With EV93, we obtain for MnFeSi4 (P4/mmm) a calculated Eg of 0.00 eV. With GGA-PBEsol, we obtain for trigonal Al6 Cu3 Pt1 (P3m1) a volume of 15.0 Å^3/atom.